Sc₃NiRu₂In₃ (P6̄2m, No. 189) | r²SCAN | interband ε2 (0.5 eV) 100 | interband ε2 (0.75 eV) 74 | interband ε2 (1 eV) 29 | interband ε2 (1.25 eV) 23 | interband ε2 (1.5 eV) 19 | interband ε2 (2 eV) 17